clean surface of InGaZnO4 in the amorphous phase, surface Ga atom (bonded to 3 O, and to C of the adsorbate; 0.8 Å below the adsorbate-free surface's top heavy atom) beside the adsorbed product of the step AlMe2* → AlMe* + Me* (earlier: AlMe3 monomer dissociates at its bond to Me), θ = 0.86 nm⁻² / r²SCAN ΔSCF on r²SCAN+rVV10 geometries (remark: its lab check passed, but had no case like this; one small patch, and a learned potential made the glass; its calibration, in a metal, may not carry over; the product may have lower forms) / Ga 2p3/2 binding energy (referenced to the vacuum level of the adsorbate-free surface, calibrated to one measured line): 1123.07 eV